Computed values

crystal & symmetry & case & functional & remark & result \\
\hline
Rb2TcOCl5 & I4mm & - & r2SCAN+rVV10 & - & electron DOS effective mass 9.0 m0; electron effective density of states (Nc) at 300 K 6.8e+20 cm^-3; ΔE to next CB 0.00 eV; effective hole mass 2.9 m0; effective hole mass for density of states calculations 6.6 m0; valence band effective density of states Nv at 300 K 4.2e+20 cm^-3 \\
Tl₂PaI₂Cl₄ & C2/m, No. 12 & - & r2SCAN+rVV10 & - & calculated smallest direct band-gap energy Eg,dir 1.15 eV; calculated energy gap including spin-orbit interaction 0.97 eV \\
Sc2IrSi3 & Cm & - & r²SCAN & - & imaginary part of the interband dielectric function at 3 eV 16; imaginary part of the interband dielectric function at 5 eV 11 \\
Bi2SbTe3 & P-3m1 & - & HSE & - & calculated Eg 0.00 eV \\
Ni₂RuRh₂ & P3̄m1, No. 164 & 99Ru Mössbauer effect & r²SCAN & - & Ru Mössbauer shift δ (w.r.t. Ru metal) 0.02 mm/s; electric quadrupole interaction parameter eQV_zz for ruthenium 0.12 mm/s; Vzz(Ru) 1.61 ×10²¹ V/m²; EFG asymmetry parameter η at the Ru site 0.00 \\
Mg₅Ag₄In & P4/mmm, No. 123 & - & r²SCAN & - & average volume of magnesium atoms by Bader partitioning 6.5 Å^3; average volume of silver atoms by Bader partitioning 30.4 Å^3; average volume of indium atoms by Bader partitioning 35.4 Å^3 \\
HfTi₃Cu₂ & P4mm, No. 99 & - & r²SCAN & metallic, and in good metals electrons carry most of the heat & electronic heat conductivity λe at 300 K by the Wiedemann–Franz–Lorenz law 20 W m⁻¹ K⁻¹; bulk/shear modulus ratio 2.21; longitudinal speed of sound 5.21 km s⁻¹; shear sound velocity 2.76 km s⁻¹; average elastic wave velocity vm 3.09 km s⁻¹; θD 365 K; minimal lattice thermal conductivity (k_min) 0.94 W m⁻¹ K⁻¹ \\
nickel trialuminide & Pnma, No. 62 & - & r²SCAN & - & average volume of nickel atoms by Bader partitioning 29.8 Å^3; average volume of aluminum atoms by Bader partitioning 9.2 Å^3 \\
V₂CrRh₅ & Pbam, No. 55 & - & r²SCAN & - & average V Bader charge 1.22 e; average Cr Bader charge 0.82 e; average Rh Bader charge -0.65 e \\
BaAg2RhCl8 & P-1 & - & r2SCAN+rVV10 & - & distance between the nearest rhodium and chlorine atoms 2.32 Å; distance between the nearest silver and chlorine atoms 2.48 Å; distance between the nearest barium and chlorine atoms 3.10 Å \\
Pb₂OICl & Cmme, No. 67 & - & r2SCAN+rVV10 & - & energy above the hull (EAH) 7 meV atom⁻¹; cohesive energy 3.57 eV atom⁻¹; crystal density 7.32 g/cm³; ΔHf (incl. SOC) -1.093 eV atom⁻¹ \\
CsMn2P2 & I4/mmm & - & r²SCAN & - & perceptual lightness L* 61; a* (CIELAB colour) 11; b* (CIELAB color) 5; metric chroma C*ab 12 \\